First-principles data

compound  symmetry  system  method  remark  result  observed
wurtzite GaN  P63mc  Bi substituting for Ga, 1 in 18  r2SCAN meta-GGA  -  lattice parameter a 3.216 Å; lattice parameter c 5.263 Å; mean distance between the dopant and its 4 nearest neighbours 2.282 Å; relative change in volume per atom 3.668 %  -
Mg2ScZn (110)  P4mm  4.4 Å thick layer  DFT (PBEsol)  -  electronic DOS in a window of about ±0.2 eV centered on the Fermi energy 0.881 states/eV per atom  -
Ti2Cu3Al  P6_3/mmc  -  HSE06 hybrid DFT  -  electronic DOS in a window of about ±0.4 eV centered on the Fermi energy 0.412 states/eV per atom; spin polarization P close to the Fermi level -3.04 %; max. atomic spin moment m_s 1.306 Bohr magnetons  -
HfPt2Au  -  film with its surfaces parallel to the (110) planes, approximately 12 Å thick  r2SCAN meta-GGA  -  electronic DOS in a window of about ±0.2 eV centered on the Fermi energy 0.318 states/eV per atom  -
HfIrSn  -  film with its surfaces parallel to the (110) planes, approx. thickness 9 Å, Ru instead of the outermost Ir  BEEF-vdW  -  work function φ 4.16 eV  -
Ir3Si  I4/mcm  Ge substituting for Si, 25% Ge  HSE06 hybrid DFT  -  electronic DOS in a window of about ±0.4 eV centered on the Fermi energy 0.382 states/eV per atom  -
Ga4GeSb2Te (100)  I-42m  15.1 Å thick layer  HISS  doubtful: it includes the strain energy of another functional's geometry  surface energy 0.89 J/m²  -
rock-salt ZnO  -  -  r2SCAN meta-GGA  -  lattice parameter a 4.278 Å; mass density 6.902 g/cm^3; average nearest-neighbor distance 2.139 Å; minimum nearest-neighbour distance 2.139 Å  a = 4.275 Å (rocksalt, high-pressure phase, X-ray diffraction), density 6.91 g/cm³ (rock salt)
Zr4NbZn3  P4/mmm  Na_Zr center (next to 4 Nb, 4 Zn and 6 Zr), with 25% sodium  r2SCAN meta-GGA  -  electronic DOS in a window of about ±0.4 eV centered on the Fermi energy 0.804 states/eV per atom  -
Zr2CoNiGe2  P-4m2  -  r2SCAN meta-GGA  doubtful: it includes the strain energy of another functional's geometry  ΔH_mix relative to ZrCoGe (P4/nmm) and ZrNiGe (P4/nmm) -16.60 meV atom⁻¹  -
WMoSe3Te  P-3m1  I_Te center, site fraction 1/8  HSE06+D3(BJ)  -  theoretical HOMO-LUMO gap 0.000 eV  -
Ni8P  I4/mmm  -  r2SCAN+rVV10  -  electronic DOS in a window of about ±0.4 eV centered on the Fermi energy 0.978 states/eV per atom; spin polarization P close to the Fermi level -53.31 %; max. atomic spin moment m_s 0.598 Bohr magnetons  -
MoCuAl4  P4/mmm  -  EAM (force field)  doubtful: it relaxed to a cell whose proportions differ from the given one's by over 8%; without LO-TO splitting  maximum zone-center phonon frequency (no LO-TO splitting) 273 1/cm  -
V6SnGe  Pm-3  -  r2SCAN meta-GGA  -  electronic DOS in a window of about ±0.4 eV centered on the Fermi energy 1.250 states/eV per atom  -
MgTi2O4  R3m  -  HSEsol  -  electronic DOS in a window of about ±0.4 eV centered on the Fermi energy 0.276 states/eV per atom  -
rutile IrO2  -  Ru_Ir center, site fraction 1/8  PET-OMat-S (machine-learned potential)  -  substitution energy -0.89 eV  -
In2Ga2Se3Te  Pm  Va_Ga^0 center (site 4 of 4), periodic cell with 32 atoms  r2SCAN+D3(BJ)  -  average outward displacement of the defect's nearest neighbors -0.562 Å; max. displacement of host atoms 1.686 Å  -
K2TiFeO6  P4mm  neutral O vacancy (next to 1 Ti), 40-atom cell  HSE06 hybrid DFT  -  electronic DOS in a window of about ±0.4 eV centered on the Fermi energy 0.112 states/eV per atom; spin polarization P close to the Fermi level 46.35 %; total spin moment per cell 11.12 Bohr magnetons; max. atomic spin moment m_s 3.678 Bohr magnetons  -
CoCl3  R-3  2D sheet, 2 layers thick  HSE12s  -  theoretical E_g (direct) 3.784 eV  -
Pb5S2Se3  Immm  -  DFT (PBEsol)  -  softest optical mode frequency at q = 0 (negative if unstable) 21.41 1/cm  -
SrCuBiSe3  P2_1/m  -  DFT (PBEsol)  without LO-TO splitting  maximum zone-center phonon frequency (no LO-TO splitting) 182 1/cm  -
Fe2CoPtB2 (110)  Fmm2  3.7 Å thick layer  HISS  doubtful: the run may have ended in a false, metastable or unconverged electronic or spin state  electronic DOS in a window of about ±0.2 eV centered on the Fermi energy 0.209 states/eV per atom; spin polarization P close to the Fermi level 5.08 %; max. atomic spin moment m_s 3.205 Bohr magnetons  -
Mo4Al3SiGe4  Imm2  -  PET-MAD-S 1.6 (machine-learned potential)  -  formation energy from the elements -0.25 eV atom⁻¹  -
NaRa2O6At  Fm-3m  neutral O vacancy, 30-atom cell, from the pure elements  GAM  doubtful: it includes the strain energy of another functional's geometry  formation energy E_f 1.80 eV  -